With r2SCAN+rVV10, we obtain for a neutral As atom on Si's site in clean Si(001)-2×1, strained by −1.5% in its plane (2.29 nm² supercell) (remark: a carrier lies partly on the slab's underside) a mean length of the As atom's bonds to the host (in the sixth atomic layer) of 2.40 Å and a mean length of the As atom's bonds to the host (in the ninth atomic layer) of 2.40 Å.